Relaxed structures from a DFT study of these cases:
- interstitial F in CuAl (C2/m)
- off-center F on Al's site in CuAl (C2/m)
- interstitial F next to a vacancy of Cu in CuAl (C2/m)
- F at a vacancy of Cu near Cu on Al's site in CuAl (C2/m)

They can include metastable forms and reference structures, such as a clean host or a free molecule. Learned potentials proposed many of the starting structures, and made any amorphous part.

A periodic cell (Al120Cu120F), relaxed in r2SCAN:
241
Lattice="-8.0556 -12.1939 -5.623 -8.0556 12.1939 -5.623 15.8991 0 -5.6252" pbc="T T T"
Cu -2.409 0.002 -15.59
Al -0.156 0.001 -14.276
Al -2.173 -2.027 -14.059
Al 3.818 0.004 -14.056
Al -2.175 2.03 -14.059
Al -8.171 -0.025 -14.029
Al 1.805 -2.022 -13.845
Al -4.185 -0.006 -13.839
Al 1.801 2.034 -13.841
Cu 5.695 -8.127 -12.607
Cu 5.703 -4.058 -12.594
Cu -0.288 -2.029 -12.603
Cu -6.274 -0.006 -12.586
Cu 5.704 0.008 -12.593
Cu -0.291 2.03 -12.599
Cu 5.697 4.07 -12.601
Cu -0.293 6.087 -12.599
Cu 5.699 8.127 -12.6
Cu 4.058 -6.098 -12.531
Cu -1.932 -4.059 -12.522
Cu -7.921 -2.038 -12.523
Cu 4.056 -2.029 -12.528
Cu -1.933 0 -12.528
Cu -7.935 2.031 -12.541
Cu 4.058 2.033 -12.528
Cu -1.939 4.06 -12.534
Cu 4.051 6.095 -12.529
Al 6.388 -10.156 -11.274
Cu 1.849 -6.104 -11.255
Al 6.393 -6.095 -11.273
Al 0.404 -4.068 -11.284
Al -5.579 -2.036 -11.265
Cu 1.854 -2.039 -11.252
Al 6.394 -2.028 -11.261
Al -11.573 0.007 -11.271
Al 0.407 -0.003 -11.275
Al -5.583 2.031 -11.273
Al 6.412 2.043 -11.26
Al 0.404 4.059 -11.272
Al 6.387 6.101 -11.252
Al 0.402 8.114 -11.27
Al 6.394 10.168 -11.271
Al 0.364 -8.141 -11.224
Al 3.286 -8.14 -11.236
Cu 7.84 -8.126 -11.249
Al -2.673 -6.106 -11.219
Cu -4.131 -4.068 -11.245
Al 3.304 -4.069 -11.235
Cu 7.844 -4.058 -11.243
Cu -10.117 -2.025 -11.244
Al -2.681 -2.033 -11.221
Al -8.669 0.001 -11.216
Cu -4.128 -0.003 -11.246
Al 3.305 -0.002 -11.223
Cu 7.849 0.007 -11.241
Cu -10.125 2.034 -11.245
Al -2.682 2.03 -11.221
Cu 1.858 2.029 -11.247
Cu -4.132 4.063 -11.249
Al 3.31 4.059 -11.222
Al -2.684 6.09 -11.222
Cu 1.854 6.088 -11.249
Al 3.304 8.123 -11.225
Cu 5.641 -8.13 -9.968
Cu -0.344 -6.092 -9.963
Cu -6.326 -4.064 -9.959
Cu 5.642 -4.068 -9.968
Cu -12.315 -2.019 -9.97
Cu -0.34 -2.035 -9.968
Cu -6.326 -0.003 -9.965
Cu 5.64 0.001 -9.965
Cu -12.318 2.037 -9.96
Cu -0.339 2.027 -9.966
Cu -6.322 4.066 -9.953
Cu -0.339 6.089 -9.961
Cu 5.635 8.14 -9.972
Cu 4.001 -10.167 -9.895
Cu -1.995 -8.133 -9.887
Cu 3.994 -6.105 -9.903
Cu -1.989 -4.067 -9.896
Cu -7.973 -2.03 -9.894
Cu 3.996 -2.039 -9.902
Cu -13.964 0.01 -9.894
Cu -1.985 -0.002 -9.899
Cu -7.977 2.031 -9.906
Cu 4.003 2.03 -9.889
Cu -1.976 4.061 -9.906
Cu 5.656 4.057 -9.949
Cu 3.991 6.094 -9.904
Cu -1.991 8.112 -9.886
Cu 4 10.164 -9.895
Al 7.876 4.471 -8.887
Al 7.897 -8.131 -8.654
Al 1.905 -6.103 -8.655
Al 7.893 -4.075 -8.651
Al 1.91 -2.035 -8.653
Al -4.075 -0.006 -8.655
Al -10.066 2.03 -8.652
Al 1.909 2.033 -8.652
Al -4.055 4.061 -8.675
Al -10.072 6.103 -8.655
Al -4.081 8.14 -8.657
Al 7.889 8.141 -8.669
Al 1.931 -10.169 -8.612
Al -4.083 -8.124 -8.649
Al -10.055 -6.094 -8.648
Al -4.078 -4.06 -8.648
Al -10.059 -2.018 -8.646
Al 7.845 -0.097 -8.636
Al 1.911 6.093 -8.649
Al 1.909 10.168 -8.649
Al -12.057 -4.043 -8.452
Al -6.087 2.016 -8.453
Al -6.085 6.122 -8.465
Al -0.114 -8.113 -8.417
Al -6.094 -6.093 -8.432
Al 5.88 -6.101 -8.44
Al -0.105 -4.065 -8.441
Al 5.856 -2.054 -8.419
Al -6.096 -2.032 -8.43
Al -0.107 -0.004 -8.439
Al 5.885 2.018 -8.413
F 8.877 3.048 -8.436
Al -12.081 4.067 -8.434
Al -0.106 4.061 -8.434
Al 5.801 6.137 -8.386
Al -0.103 8.12 -8.43
Al -8.132 4.072 -8.259
Al -2.145 -10.158 -8.195
Al -8.11 -8.13 -8.218
Al 3.865 -8.127 -8.219
Al -2.126 -6.091 -8.216
Al 9.854 -6.098 -8.219
Al -8.111 -4.062 -8.218
Al 3.858 -4.079 -8.225
Al -2.123 -2.037 -8.222
Al 9.865 -2.044 -8.204
Al -8.106 0.006 -8.216
Al 3.855 -0.003 -8.222
Al -2.118 2.027 -8.221
Al 3.863 4.056 -8.214
Al -2.126 6.095 -8.216
Al 9.908 6.194 -8.237
Al -8.11 8.123 -8.221
Al 3.858 8.149 -8.221
Al -2.12 10.151 -8.214
Al 9.878 1.626 -7.986
Cu -4.225 -10.158 -6.964
Cu 1.776 -8.128 -6.965
Cu -4.215 -6.095 -6.972
Cu 1.772 -4.067 -6.977
Cu 7.757 -2.06 -6.965
Cu -4.212 -2.03 -6.974
Cu 1.769 -0.002 -6.975
Cu 13.763 0.003 -6.968
Cu -4.206 2.036 -6.983
Cu -5.87 4.078 -7.026
Cu 1.772 4.066 -6.973
Cu -4.225 6.092 -6.96
Cu 7.781 6.093 -7.002
Cu 1.778 8.13 -6.971
Cu -4.209 10.179 -6.985
Cu -5.862 -8.124 -6.905
Cu 0.125 -6.094 -6.906
Cu -5.861 -4.062 -6.903
Cu 6.114 -4.078 -6.9
Cu 0.125 -2.033 -6.912
Cu 12.118 -2.043 -6.901
Cu 6.06 -0.057 -6.892
Cu -5.857 -0.005 -6.907
Cu 0.127 2.03 -6.91
Cu 12.098 2.04 -6.924
Cu 6.154 4.05 -6.948
Cu 0.135 6.096 -6.907
Cu -5.855 8.154 -6.921
Cu 7.586 1.894 -6.695
Al 2.468 -6.098 -5.655
Al 2.459 -2.037 -5.652
Al -3.528 0.009 -5.652
Al 2.46 2.033 -5.651
Cu -8.035 4.076 -5.705
Al -3.463 4.061 -5.685
Al -3.503 8.151 -5.673
Cu -8.055 -12.185 -5.622
Al -6.605 -10.156 -5.599
Al -3.519 -8.127 -5.649
Al -0.617 -8.128 -5.597
Al -6.608 -6.094 -5.596
Cu -2.072 -6.094 -5.624
Al -3.52 -4.064 -5.65
Al -0.622 -4.061 -5.606
Cu 3.916 -4.072 -5.626
Al 5.357 -2.054 -5.575
Cu 9.915 -2.053 -5.621
Al -6.605 -2.029 -5.587
Cu -2.07 -2.029 -5.626
Al 8.484 -0.052 -5.6
Al -0.614 -0.001 -5.602
Cu 3.902 -0.011 -5.612
Al 11.367 -0.004 -5.621
Al -6.565 2.044 -5.646
Cu -2.068 2.025 -5.618
Al 5.317 2.036 -5.562
Al -0.605 4.064 -5.596
Cu 3.923 4.072 -5.63
Al -6.629 6.149 -5.647
Cu -2.047 6.108 -5.636
Al 2.469 6.098 -5.646
Cu -8.06 8.149 -5.627
Al -0.604 8.134 -5.596
Al -6.603 10.177 -5.601
Cu 9.89 2.021 -5.543
Cu -5.731 4.203 -4.552
Cu -4.205 6.154 -4.356
Cu -5.91 -8.127 -4.271
Cu -4.268 -6.097 -4.343
Cu 0.073 -6.091 -4.284
Cu -5.913 -4.068 -4.268
Cu 1.72 -4.059 -4.347
Cu 7.709 -2.058 -4.327
Cu -4.269 -2.038 -4.348
Cu 0.077 -2.033 -4.277
Cu 1.72 0.001 -4.34
Cu 6.08 0.005 -4.288
Cu -4.3 2.047 -4.299
Cu 0.082 2.031 -4.275
Cu 1.727 4.067 -4.337
Cu 0.086 6.099 -4.273
Cu -5.902 8.157 -4.282
Cu -5.926 0.004 -4.245
Cu 7.725 2.019 -4.221
Al -2.003 -2.052 -3.026
Al 3.98 0.002 -3.031
Al -2.009 2.041 -3.033
Al -3.946 -0.04 -2.862
Al -4.028 -4.07 -2.811
Al 1.958 -2.023 -2.817
Al 1.961 2.036 -2.813
Al -4.03 4.079 -2.834
Al -0.056 0.004 -2.598
Cu 2.194 0.007 -1.286

A periodic cell (Al120Cu120F), relaxed in r2SCAN:
241
Lattice="-8.0556 -12.1939 -5.623 -8.0556 12.1939 -5.623 15.8991 0 -5.6252" pbc="T T T"
Cu -2.414 0.006 -15.584
Al -0.155 -0.01 -14.269
Al -2.173 -2.036 -14.056
Al -2.172 2.031 -14.062
Al 3.81 4.064 -14.06
Al 1.8 -2.047 -13.846
Al -4.193 0.004 -13.84
Al 1.793 2.034 -13.843
Cu 5.759 -4.053 -12.661
Cu 5.706 -8.131 -12.609
Cu 4.12 -6.113 -12.625
Cu -0.287 -2.052 -12.593
Cu 4.067 -1.984 -12.594
Cu -6.282 0.001 -12.595
Cu 5.701 0.005 -12.604
Cu -0.297 2.024 -12.591
Cu 5.687 4.062 -12.598
Cu -0.294 6.093 -12.594
Cu 5.684 8.134 -12.59
Cu -1.962 -4.085 -12.544
Cu -7.926 -2.031 -12.54
Cu -1.933 -0.008 -12.528
Cu -7.931 2.023 -12.508
Cu 4.048 2.031 -12.523
Cu -1.95 4.065 -12.532
Cu 4.04 6.096 -12.526
Cu 1.953 -5.92 -11.48
Al 3.572 -4.041 -11.413
Al 6.384 -10.156 -11.27
Al 3.322 -8.083 -11.261
Al 0.417 -8.046 -11.313
Al 6.382 -6.087 -11.278
Cu -4.128 -4.081 -11.25
Cu 1.861 -2.099 -11.256
Cu -10.118 -2.032 -11.255
Al -5.581 -2.036 -11.282
Al 6.382 -2.036 -11.282
Al -11.573 0.002 -11.277
Al 0.414 -0.028 -11.257
Cu -10.125 2.04 -11.26
Al 6.394 2.031 -11.271
Al 0.402 4.056 -11.274
Al 6.387 6.098 -11.279
Al 0.415 8.133 -11.265
Al 6.385 10.164 -11.267
Cu 7.834 -12.192 -11.242
Cu 7.837 -8.122 -11.246
Al 0.192 -4.167 -11.25
Al -2.683 -2.039 -11.22
Al -8.673 -0.003 -11.22
Cu -4.131 -0.009 -11.246
Al 3.301 -0.018 -11.21
Cu 7.84 -0.003 -11.246
Al -5.576 2.018 -11.243
Al -2.681 2.028 -11.223
Cu 1.853 2.016 -11.247
Cu -4.132 4.056 -11.218
Al 3.295 4.058 -11.22
Al -2.687 6.091 -11.218
Cu 1.852 6.094 -11.245
Al 3.3 8.134 -11.216
Al -2.566 -6.105 -11.148
Cu 5.642 -8.122 -9.965
Cu -6.315 -4.067 -9.979
Cu -12.315 -2.027 -9.968
Cu -0.348 -2.045 -9.961
Cu -6.328 -0.006 -9.963
Cu 5.648 0.002 -9.968
Cu -12.324 2.036 -9.969
Cu -0.341 2.021 -9.965
Cu 5.633 4.06 -9.986
Cu -0.339 6.094 -9.964
Cu 5.641 8.129 -9.966
Cu 3.991 -10.14 -9.894
Cu -2.055 -8.193 -9.866
Cu 3.954 -6.06 -9.886
Cu 5.702 -4.065 -9.948
Cu -2.022 -4.045 -9.872
Cu 3.983 -2.064 -9.882
Cu -7.959 -2.03 -9.912
Cu -13.97 0.001 -9.896
Cu -1.996 0.003 -9.897
Cu -7.977 2.017 -9.879
Cu 4.002 2.026 -9.89
Cu -6.326 4.054 -9.923
Cu -1.982 4.059 -9.895
Cu -7.985 6.105 -9.874
Cu 4.004 6.095 -9.901
Cu -1.988 8.128 -9.893
Cu 4 10.171 -9.896
F 0.734 -7.166 -9.573
Cu 2.012 -4.092 -9.625
Al -10.026 -6.099 -8.697
Al -10.041 -2.018 -8.677
Al -10.073 2.034 -8.652
Al 1.91 2.035 -8.653
Al 7.887 4.062 -8.683
Al 1.917 6.092 -8.654
Al -4.081 8.126 -8.65
Al 7.902 8.124 -8.667
Al 1.913 10.163 -8.651
Al 1.896 -10.175 -8.636
Al -4.106 -8.141 -8.637
Al 7.891 -8.13 -8.65
Al -4.087 -4.066 -8.641
Al 7.913 -4.064 -8.642
Al 1.895 -1.876 -8.603
Al -4.08 0.004 -8.647
Al 7.898 0.008 -8.648
Al -4.069 4.062 -8.64
Al -10.077 6.096 -8.632
Al 1.963 -6.197 -8.466
Al -12.054 -4.068 -8.491
Al -0.109 -12.186 -8.438
Al -6.081 -6.099 -8.438
Al 5.873 -6.097 -8.437
Al -0.165 -4.124 -8.402
Al 11.867 -4.062 -8.432
Al -6.088 -2.032 -8.438
Al 5.9 -2.023 -8.441
Al -12.084 0.02 -8.446
Al -0.136 0.002 -8.418
Al 11.863 0.006 -8.428
Al -6.094 2.018 -8.422
Al 5.889 2.049 -8.432
Al -0.101 4.059 -8.438
Al -6.104 6.1 -8.416
Al 5.878 6.082 -8.435
Al -0.101 8.128 -8.44
Al -0.263 -8.151 -8.298
Al -2.085 -6.103 -8.296
Al 9.863 6.099 -8.315
Al -2.16 -10.221 -8.234
Al 3.854 -8.151 -8.206
Al -8.106 -8.133 -8.224
Al 9.849 -6.101 -8.218
Al -8.074 -4.06 -8.243
Al -2.131 -2.027 -8.217
Al 9.852 -2.027 -8.218
Al -8.105 -0.001 -8.215
Al 3.882 0.016 -8.207
Al -2.122 2.036 -8.218
Al 9.856 2.047 -8.212
Al -8.119 4.057 -8.203
Al 3.881 4.061 -8.209
Al -2.118 6.095 -8.225
Al -8.128 8.135 -8.209
Al 3.862 8.128 -8.225
Al -2.125 10.159 -8.221
Al 3.971 -4.024 -8.12
Cu -4.233 -10.169 -6.961
Cu -4.189 -6.097 -6.99
Cu 1.769 -4.058 -6.97
Cu -4.218 -2.028 -6.963
Cu 7.768 -2.022 -6.964
Cu 1.769 0.019 -6.96
Cu 13.745 0.005 -6.967
Cu -4.208 2.025 -6.969
Cu 7.765 2.036 -6.977
Cu 1.783 4.061 -6.978
Cu -4.208 6.095 -6.981
Cu 7.797 6.082 -7.048
Cu 1.778 8.127 -6.979
Cu -4.216 10.165 -6.976
Cu 1.751 -8.158 -6.893
Cu -5.871 -8.129 -6.899
Cu -5.853 -4.065 -6.901
Cu 6.153 -4.064 -6.872
Cu 0.107 -2.044 -6.894
Cu 12.098 -2.024 -6.9
Cu -5.86 -0.002 -6.898
Cu 6.118 0.001 -6.903
Cu 0.13 2.032 -6.905
Cu 12.102 2.04 -6.902
Cu -5.859 4.06 -6.915
Cu 6.156 4.079 -6.853
Cu 0.138 6.093 -6.917
Cu -5.863 8.134 -6.912
Cu 0.091 -6.112 -6.824
Al -3.534 -8.125 -5.654
Al -3.507 4.059 -5.668
Al 2.488 6.093 -5.66
Al -3.505 8.133 -5.681
Al -6.617 -10.161 -5.595
Al -6.598 -6.096 -5.602
Cu -2.09 -6.098 -5.59
Al 2.459 -6.103 -5.588
Cu -8.041 -4.063 -5.632
Al -3.528 -4.067 -5.646
Al -0.628 -4.059 -5.57
Cu 3.91 -4.07 -5.601
Al -6.601 -2.031 -5.596
Cu -2.078 -2.032 -5.612
Al 2.456 -2.029 -5.636
Al 5.364 -2.032 -5.603
Cu 9.908 -2.017 -5.62
Al -3.522 0 -5.637
Al -0.622 -0.003 -5.591
Cu 3.914 -0.001 -5.615
Al 8.459 0.024 -5.638
Al 11.347 0.024 -5.591
Al -6.609 2.03 -5.598
Cu -2.066 2.028 -5.621
Al 2.468 2.035 -5.638
Al 5.354 2.023 -5.603
Cu 9.897 2.094 -5.611
Cu -8.058 4.064 -5.633
Al -0.61 4.062 -5.603
Cu 3.923 4.071 -5.624
Al -6.609 6.097 -5.609
Cu -2.051 6.097 -5.647
Cu -8.064 8.132 -5.63
Al -0.603 8.13 -5.607
Al -6.615 10.166 -5.597
Al -0.627 -8.135 -5.501
Cu -4.239 6.095 -4.379
Cu -5.919 -8.129 -4.268
Cu -4.273 -6.097 -4.333
Cu -5.907 -4.063 -4.271
Cu 1.715 -4.058 -4.315
Cu -4.266 -2.029 -4.332
Cu 0.067 -2.03 -4.26
Cu 7.713 -2.029 -4.337
Cu -5.915 0.001 -4.268
Cu 1.714 0 -4.334
Cu 6.064 -0.004 -4.273
Cu -4.267 2.032 -4.342
Cu 0.073 2.03 -4.273
Cu 7.695 2.071 -4.346
Cu -5.904 4.061 -4.29
Cu 1.721 4.064 -4.347
Cu 0.105 6.095 -4.295
Cu -5.903 8.136 -4.309
Al -2.022 -2.026 -3.017
Al 3.961 -0.014 -3.029
Al -2.013 2.029 -3.025
Al 1.949 -2.026 -2.803
Al 1.947 2.031 -2.806
Al -4.011 4.057 -2.841
Al -0.064 0.001 -2.589
Cu 2.184 -0.003 -1.277

A periodic cell (Al120Cu120F), relaxed in r2SCAN:
241
Lattice="-8.0556 -12.1939 -5.623 -8.0556 12.1939 -5.623 15.8991 0 -5.6252" pbc="T T T"
Cu -2.413 -0.008 -15.61
Al -0.142 -0.025 -14.279
Al -2.181 -2.024 -14.066
Al -2.088 1.983 -14.104
Al 3.813 4.061 -14.059
Al 1.811 -2.049 -13.841
Al -4.179 0.029 -13.839
Al 1.807 2.025 -13.846
Cu 5.697 -8.116 -12.576
Cu 4.043 -6.13 -12.627
Cu -1.98 -4.066 -12.57
Cu 5.725 -4.093 -12.594
Cu -0.292 -2.013 -12.616
Cu -6.279 -0.003 -12.599
Cu 5.703 -0.001 -12.601
Cu -0.275 2.02 -12.585
Cu -1.93 4.068 -12.556
Cu 5.691 4.064 -12.595
Cu 5.693 8.127 -12.594
Cu -7.927 -2.036 -12.531
Cu 4.062 -2.028 -12.543
Cu -1.921 -0.009 -12.521
Cu -7.942 2.017 -12.521
Cu 4.053 2.03 -12.525
Cu 4.043 6.094 -12.529
Al 0.271 -4.07 -11.379
Al 6.419 -10.175 -11.299
Al 0.455 -8.105 -11.257
Al 3.586 -4.163 -11.268
Cu -4.144 -4.063 -11.252
Cu 1.871 -2.081 -11.264
Al -5.591 -2.034 -11.274
Al 6.402 -2.034 -11.281
Al -11.573 -0.005 -11.274
Al -5.589 2.015 -11.251
Al -2.681 2.032 -11.254
Al 6.402 2.039 -11.283
Al 0.396 4.068 -11.281
Cu 1.844 6.098 -11.255
Al 6.392 6.097 -11.277
Al 0.39 8.122 -11.283
Al 6.397 10.155 -11.278
Al 3.365 -8.075 -11.215
Al -2.694 -6.094 -11.227
Al 6.326 -6.101 -11.195
Cu 1.887 -6.043 -11.214
Cu -10.12 -2.037 -11.248
Al -2.678 -2.037 -11.225
Al -8.672 -0.008 -11.215
Cu -4.132 -0.007 -11.249
Al 0.423 -0.016 -11.239
Al 3.298 -0.003 -11.224
Cu -10.126 2.025 -11.242
Cu 1.856 2.03 -11.245
Cu -4.14 4.056 -11.202
Al 3.296 4.065 -11.223
Al -2.671 6.087 -11.212
Al 3.299 8.13 -11.221
Cu -0.376 -6.098 -9.999
Cu -6.331 -4.065 -9.966
Cu -12.312 -2.035 -9.967
Cu -0.333 -2.048 -9.963
Cu -6.329 -0.01 -9.959
Cu 5.656 0.031 -9.985
Cu -12.312 2.025 -9.964
Cu -0.347 2.031 -9.969
Cu 5.641 4.067 -9.976
Cu -0.344 6.095 -9.969
Cu 5.642 8.13 -9.965
Cu 4.003 -10.137 -9.891
Cu 5.704 -8.194 -9.949
Cu -1.991 -8.135 -9.894
Cu -2.015 -4.064 -9.904
Cu 5.717 -4.031 -9.877
Cu -7.976 -2.038 -9.893
Cu 4.007 -2.011 -9.908
Cu -13.956 -0.008 -9.899
Cu -1.997 0.008 -9.901
Cu -7.976 2.025 -9.892
Cu 4.002 2.037 -9.893
Cu -6.335 4.054 -9.932
Cu -1.986 4.054 -9.892
Cu -7.984 6.09 -9.882
Cu 3.995 6.097 -9.902
Cu -1.989 8.135 -9.911
Cu 3.997 10.167 -9.902
Cu 1.946 -4.001 -9.59
Al 1.876 -10.175 -8.667
Al -4.077 -8.134 -8.651
Al 7.911 -8.135 -8.659
Al -10.037 -6.109 -8.664
Al -10.058 -2.033 -8.652
Al 1.904 2.039 -8.655
Al 7.9 4.067 -8.655
Al 1.908 6.095 -8.656
Al -4.076 8.124 -8.651
Al 7.894 8.132 -8.669
Al 1.909 10.175 -8.653
Al 1.891 -6.206 -8.647
Al -4.085 -4.071 -8.648
Al 7.938 -4.054 -8.641
Al 1.88 -1.784 -8.633
Al -4.079 0.005 -8.65
Al 7.915 0.035 -8.648
Al -10.067 2.027 -8.649
Al -4.075 4.063 -8.636
Al -10.073 6.097 -8.642
F 3.741 -6.54 -8.492
Al 5.755 -6.1 -8.525
Al -12.063 -4.053 -8.45
Al 5.961 -1.96 -8.478
Al -0.107 -8.129 -8.428
Al -6.09 -6.099 -8.433
Al -0.206 -4.068 -8.366
Al 11.869 -4.066 -8.432
Al -6.093 -2.037 -8.433
Al -12.08 0.001 -8.435
Al -0.153 0.023 -8.404
Al 11.871 0 -8.434
Al -6.099 2.024 -8.424
Al 5.897 2.05 -8.439
Al -0.104 4.062 -8.437
Al -6.103 6.097 -8.421
Al 5.877 6.089 -8.444
Al -0.107 8.132 -8.446
Al -0.116 12.191 -8.43
Al -2.125 -10.167 -8.219
Al -8.11 -8.131 -8.217
Al -2.115 -6.115 -8.216
Al 9.837 -6.105 -8.223
Al -8.096 -4.07 -8.217
Al -2.129 -2.026 -8.224
Al 9.86 -2.026 -8.223
Al -8.107 -0.007 -8.216
Al 3.905 0.03 -8.194
Al -2.127 2.046 -8.217
Al 9.868 2.047 -8.214
Al -8.121 4.06 -8.21
Al 3.868 4.062 -8.219
Al -2.122 6.096 -8.221
Al 9.849 6.103 -8.216
Al -8.114 8.13 -8.215
Al 3.848 8.135 -8.236
Al -2.123 10.156 -8.225
Al 3.91 -8.441 -8.061
Al 3.926 -3.703 -8.088
Cu -4.213 -10.167 -6.972
Cu -4.208 -6.099 -6.971
Cu 7.723 -6.102 -7.007
Cu 1.774 -4.086 -7.002
Cu 6.111 -4.092 -6.956
Cu -4.211 -2.034 -6.971
Cu 7.777 -2.022 -6.962
Cu 1.774 0.043 -6.958
Cu 13.756 -0.007 -6.979
Cu -4.211 2.031 -6.968
Cu 7.772 2.046 -6.971
Cu 1.775 4.069 -6.974
Cu -4.213 6.095 -6.968
Cu 7.764 6.077 -6.99
Cu 1.769 8.13 -6.977
Cu -4.21 10.158 -6.976
Cu 1.739 -8.174 -6.924
Cu -5.853 -8.13 -6.908
Cu 0.129 -6.111 -6.876
Cu -5.853 -4.068 -6.902
Cu 0.116 -2.02 -6.88
Cu 12.105 -2.033 -6.907
Cu -5.855 -0.004 -6.905
Cu 6.137 0.017 -6.894
Cu 0.131 2.04 -6.894
Cu 12.115 2.03 -6.9
Cu -5.863 4.063 -6.909
Cu 6.127 4.071 -6.896
Cu 0.124 6.098 -6.918
Cu -5.859 8.128 -6.909
Al 2.465 -2.033 -5.667
Al 2.463 6.098 -5.65
Al -3.517 8.125 -5.654
Al -6.589 -10.169 -5.601
Cu -8.04 -8.133 -5.636
Al -3.52 -8.134 -5.646
Al -0.628 -8.14 -5.586
Al -6.613 -6.1 -5.597
Cu -2.073 -6.101 -5.61
Al 2.454 -6.109 -5.614
Cu -8.044 -4.071 -5.62
Al -3.517 -4.067 -5.643
Al -0.609 -4.067 -5.578
Cu 3.915 -4.079 -5.612
Al -6.595 -2.033 -5.598
Cu -2.07 -2.034 -5.614
Al 5.371 -2.037 -5.644
Cu 9.91 -2.031 -5.623
Cu -8.048 0.001 -5.623
Al -3.517 -0.001 -5.646
Al -0.626 0.007 -5.575
Cu 3.926 0.005 -5.612
Al 8.473 0.012 -5.638
Al 11.358 0.008 -5.599
Al -6.6 2.032 -5.598
Cu -2.066 2.035 -5.618
Al 2.479 2.043 -5.635
Al 5.374 2.038 -5.599
Cu 9.925 2.045 -5.636
Cu -8.053 4.068 -5.621
Al -3.519 4.066 -5.648
Al -0.615 4.068 -5.596
Cu 3.921 4.07 -5.628
Al -6.598 6.095 -5.592
Cu -2.064 6.097 -5.626
Cu -8.054 8.125 -5.625
Al -0.613 8.126 -5.601
Al -6.599 10.157 -5.6
Cu -8.046 12.184 -5.626
Cu -5.903 -8.135 -4.277
Cu -4.267 -6.1 -4.334
Cu -5.894 -4.063 -4.28
Cu 1.726 -4.063 -4.335
Cu -4.255 -2.031 -4.337
Cu 0.08 -2.032 -4.266
Cu 7.713 -2.031 -4.346
Cu -5.904 0.001 -4.274
Cu 1.728 0 -4.338
Cu 6.071 -0.003 -4.279
Cu -4.263 2.029 -4.346
Cu 0.078 2.037 -4.265
Cu 7.719 2.05 -4.347
Cu -5.907 4.064 -4.274
Cu 1.73 4.065 -4.336
Cu -4.251 6.094 -4.31
Cu 0.093 6.095 -4.282
Cu -5.905 8.128 -4.278
Al -2.009 -2.032 -3.022
Al 3.985 0.002 -3.025
Al -2.011 2.028 -3.024
Al 1.968 -2.035 -2.817
Al 1.959 2.03 -2.807
Al -4.015 4.034 -2.823
Al -0.051 -0.005 -2.593
Cu 2.201 -0.008 -1.289
